Simulation summary

MACE-MPA-0 (machine-learned potential) predicts that Zr₂Ta₃C₅ (R3̄m) has an E_form of -0.76 eV per atom.
HSE06@PBE gives an ultrathin sheet of ordered Hf₀.₅Zr₀.₅S₂ (+2% biaxial strain in its plane) a calculated minimum direct energy gap of 2.340 eV.
DFT (LDA) gives MnFe₂Pd₃ (P4/mmm) (+4.5% shear strain between [001] and [100]) a density of states within about 0.2 eV of the Fermi energy of 0.734 states/eV per atom, a spin polarisation of the electronic states near the Fermi level of -54.75 %, a largest local spin magnetic moment μ_spin of 3.465 μ_B, a total energy per atom referenced to zero strain of 9.100 meV atom⁻¹ and a shear stress of 4.978 GPa.
PW91 predicts that MgZnGa₄O₈ (F4̄3m) has an atomic volume of 10.9 Å^3/atom.
DFT-PBEsol gives Y₂RuAlO₆ (Fm3̄m) a density of states within about 0.2 eV of the Fermi energy of 0.386 states/eV per atom and a largest local spin magnetic moment μ_spin of 0.002 μ_B.
PET-OMat-S (machine-learned potential) predicts that ordered K₀.₅Na₀.₅H (P4/mmm) (+3% shear strain between [110] and [001]) has a total energy per atom referenced to zero strain of 0.744 meV atom⁻¹ and a shear stress of 0.411 GPa.
DFT (LDA) gives ordered Ge₀.₁Si₀.₉ (I4̄) a harmonic mean of the directional hole effective masses of 0.215 m_e.
Tersoff (force field) predicts that ordered Ge₀.₆₂₅Si₀.₃₇₅ (P3m1) (+1% biaxial strain in the (0001) plane) has a total energy per atom referenced to zero strain of 2.504 meV atom⁻¹ and an avg. in-plane stress (+ = tension) of 1.867 GPa.